Simulation summary

## SrCa2Sb2 (P-3m1)
r2SCAN+rVV10 results
remark: without LO-TO splitting
top optical phonon: 196 cm-1

## LaBiO3 (Pnma)
HSE06 results
electronic permittivity: 4.59
refractive index: 2.14
birefringence: 0.070
reflectance below the gap: 0.132
electronic polarisability: 11.2 Å³ per formula unit

## permanganate of potash (Pnma), hole transport
r2SCAN with spin–orbit coupling results
remark: The holes are so heavy that they may hop rather than move in bands, which the calculation assumes
highest power factor over relaxation time (300 K): 10 ×10¹⁰ W/(m K² s)
highest power factor over relaxation time (600 K): 13 ×10¹⁰ W/(m K² s)
highest power factor over relaxation time (900 K): 13 ×10¹⁰ W/(m K² s)

## Th(SO4)(OH)2 (Pnma)
r²SCAN results
isochoric specific heat at 298 K: 0.434 J/(g K)

## Sr2GeTe2S2 (P2_1/m)
r2SCAN with spin–orbit coupling results
remark: The undoped crystal's own electrons and holes change the coefficient by 10 μV/K or more up to 10¹⁸ per cm³ at 600 K and up to 10¹⁹ at 900 K, and the second set's often at heavier doping and lower temperature too. Those values hang on the gap, and on giving electrons and holes the same relaxation time. r2SCAN usually makes a gap too narrow. HSE06 gives these bands a gap of 0.99 eV
undoped Seebeck coefficient (300 K): -233 μV/K
undoped Seebeck coefficient (600 K): -181 μV/K
undoped Seebeck coefficient (900 K): -166 μV/K

## GdWO4Cl (C2/m), at 300 K
r²SCAN results
lattice thermal conductivity: 1.7 W/(m K)
isotopically pure lattice thermal conductivity: 1.7 W/(m K)
lattice thermal conductivity in 100 nm grains: 1.4 W/(m K)
lattice thermal diffusivity: 0.93 mm²/s
isochoric heat capacity: 1.83 MJ/(m³ K)
heat capacity weighted anharmonic linewidth percent of frequency: 4.4

## MgZnTe2 (P-4m2)
r2SCAN+rVV10 results
vibrational free energy (50 K): 26 meV/atom
vibrational free energy (100 K): 20 meV/atom
vibrational free energy (200 K): -5 meV/atom
vibrational free energy (298 K): -41 meV/atom
vibrational free energy (600 K): -194 meV/atom
vibrational free energy (1000 K): -456 meV/atom

## HgZn3O4 (Pmn2_1)
r2SCAN with spin–orbit coupling results
remark: The undoped crystal's own electrons and holes change the coefficient by 10 μV/K or more up to 10¹⁹ per cm³ at 300 K, up to 10²⁰ at 600 K and up to 10²⁰ at 900 K, and the second set's often at heavier doping and lower temperature too. Those values, of which some even have their sign reversed, hang on the gap, and on giving electrons and holes the same relaxation time. r2SCAN usually makes a gap too narrow. HSE06 gives these bands a gap of 1.22 eV
undoped conductivity over relaxation time (300 K): 0.25 ×10¹⁸ per Ω m s
undoped conductivity over relaxation time (600 K): 1.3 ×10¹⁸ per Ω m s
undoped conductivity over relaxation time (900 K): 2.8 ×10¹⁸ per Ω m s